Compound	System	Theory	Remark	Result
a-Sb$_{48}$Te$_{29}$Se$_{23}$ (at.%)	-	r²SCAN+rVV10	a learned potential made the glass; this method failed its lab check; its conductivities tend to be low	Allen-Feldman thermal conductivity at 100 K 0.159 W/m·K; Allen-Feldman thermal conductivity at 150 K 0.167 W/m·K; Allen-Feldman thermal conductivity at 200 K 0.170 W/m·K; Allen-Feldman thermal conductivity at 250 K 0.171 W/m·K; Allen-Feldman thermal conductivity at 400 K 0.173 W/m·K; Allen-Feldman thermal conductivity at 500 K 0.173 W/m·K
amorphous P13Te76Se11	-	r²SCAN+rVV10	a learned potential made the glass; this method failed its lab check; its conductivities tend to be low	Allen-Feldman thermal conductivity at 300 K 0.138 W/m·K; thermal diffusivity κ/(ρc) at 300 K 0.117 mm²/s
a-Si$_{0.72}$Al$_{0.28}$O$_{0.73}$N$_{0.76}$	-	r²SCAN+rVV10	a learned potential made the glass; this method failed its lab check; its conductivities tend to be low	Allen-Feldman thermal conductivity at 600 K 1.58 W/m·K
a-SiO$_{2}$–La$_{2}$O$_{3}$ (83.7 mol% SiO$_{2}$, 16.3 mol% La$_{2}$O$_{3}$)	-	DFT (r2SCAN)	a learned potential made the glass	static relative permittivity ε$_{r}$ 9.149
a-SnO$_{2}$–Ga$_{2}$O$_{3}$–In$_{2}$O$_{3}$–WO$_{3}$ (60.3 mol% SnO$_{2}$, 14.1 mol% Ga$_{2}$O$_{3}$, 14.1 mol% In$_{2}$O$_{3}$, 11.5 mol% WO$_{3}$)	-	r²SCAN+rVV10	a learned potential made the glass	specific mass 6.50 g/cc
amorphous Co$_{41}$Zr$_{20}$Fe$_{15}$B$_{24}$ alloy (at.%)	-	DFT (r2SCAN)	a learned potential made the glass	harmonic phonon specific heat at 100 K 0.215 J/(g K); harmonic phonon specific heat at 150 K 0.297 J/(g K); harmonic phonon specific heat at 200 K 0.347 J/(g K); harmonic phonon specific heat at 250 K 0.379 J/(g K); harmonic phonon specific heat at 300 K 0.400 J/(g K); harmonic phonon specific heat at 400 K 0.426 J/(g K)
a-Nb$_{2}$O$_{5}$–HfO$_{2}$–Ta$_{2}$O$_{5}$ (31.2 mol% Nb$_{2}$O$_{5}$, 61.1 mol% HfO$_{2}$, 7.6 mol% Ta$_{2}$O$_{5}$)	-	r²SCAN+rVV10	a learned potential made the glass	specific mass 6.88 g/cc
a-HfO$_{2}$–Al$_{2}$O$_{3}$–Ta$_{2}$O$_{5}$ (82.4 mol% HfO$_{2}$, 13.5 mol% Al$_{2}$O$_{3}$, 4.1 mol% Ta$_{2}$O$_{5}$)	-	r²SCAN+rVV10	a learned potential made the glass	harmonic phonon specific heat at 500 K 0.366 J/(g K); harmonic phonon specific heat at 600 K 0.380 J/(g K)
amorphous Fe$_{85.4}$Hf$_{1.4}$B$_{13.2}$ alloy (at.%)	-	DFT (r2SCAN)	a learned potential made the glass	specific mass 7.64 g/cc
a-SnO$_{2}$–In$_{2}$O$_{3}$–Ga$_{2}$O$_{3}$–WO$_{3}$ (41.9 mol% SnO$_{2}$, 20.3 mol% In$_{2}$O$_{3}$, 14.9 mol% Ga$_{2}$O$_{3}$, 23 mol% WO$_{3}$)	-	r²SCAN+rVV10	a learned potential made the glass; this method failed its lab check; its conductivities tend to be low	Allen-Feldman thermal conductivity at 100 K 0.388 W/m·K; Allen-Feldman thermal conductivity at 150 K 0.508 W/m·K; Allen-Feldman thermal conductivity at 200 K 0.590 W/m·K; Allen-Feldman thermal conductivity at 250 K 0.647 W/m·K; Allen-Feldman thermal conductivity at 400 K 0.740 W/m·K; Allen-Feldman thermal conductivity at 500 K 0.769 W/m·K
a-Ge$_{15}$Sb$_{35}$Se$_{50}$ (at.%)	-	r²SCAN+rVV10	a learned potential made the glass; its conductivities tend to be high	Cahill minimum lattice thermal conductivity at 300 K 0.29 W/m·K; high-temperature amorphous limit of thermal conductivity (Cahill–Pohl) 0.29 W/m·K; longitudinal speed of sound 2.43 km/s; shear wave velocity 1.32 km/s
a-SiO$_{2}$–CaO (80 mol% SiO$_{2}$, 20 mol% CaO)	-	r²SCAN+rVV10	a learned potential made the glass; this method failed its lab check; its conductivities tend to be low	Allen-Feldman thermal conductivity at 100 K 0.435 W/m·K; Allen-Feldman thermal conductivity at 150 K 0.594 W/m·K; Allen-Feldman thermal conductivity at 200 K 0.703 W/m·K; Allen-Feldman thermal conductivity at 250 K 0.781 W/m·K; Allen-Feldman thermal conductivity at 400 K 0.923 W/m·K; Allen-Feldman thermal conductivity at 500 K 0.975 W/m·K
a-N$_{57.14}$Si$_{42.86}$	substitutional carbon impurity at the nitrogen site ($\mathrm{C_{N}}$), averaged over sites, E$_{F}$ = E$_{VBM}$, chemical potentials from graphite and the N$_{2}$ molecule	DFT (r2SCAN)	the same calculation in HSE06 failed its lab check in oxides; a learned potential made the glass; a lower structure may be missing	formation energy for q = +2 3.29 eV; formation energy for q = +1 2.84 eV; formation energy for q = 0 3.65 eV; formation energy for q = -1 4.78 eV
a-TiO$_{2}$–Bi$_{2}$O$_{3}$ (94.7 mol% TiO$_{2}$, 5.3 mol% Bi$_{2}$O$_{3}$)	-	r²SCAN+rVV10	a learned potential made the glass; this method failed its lab check; its conductivities tend to be low	Allen-Feldman thermal conductivity at 600 K 1.31 W/m·K
a-HfO$_{2}$–TiO$_{2}$–ZrO$_{2}$ (83 mol% HfO$_{2}$, 9 mol% TiO$_{2}$, 8 mol% ZrO$_{2}$)	-	r²SCAN+rVV10	a learned potential made the glass	harmonic phonon specific heat at 100 K 0.123 J/(g K); harmonic phonon specific heat at 150 K 0.184 J/(g K); harmonic phonon specific heat at 200 K 0.232 J/(g K); harmonic phonon specific heat at 250 K 0.268 J/(g K); harmonic phonon specific heat at 300 K 0.295 J/(g K); harmonic phonon specific heat at 400 K 0.328 J/(g K)
amorphous Co69B24Zr7	-	DFT (r2SCAN)	a learned potential made the glass	harmonic phonon specific heat at 500 K 0.472 J/(g K); harmonic phonon specific heat at 600 K 0.481 J/(g K)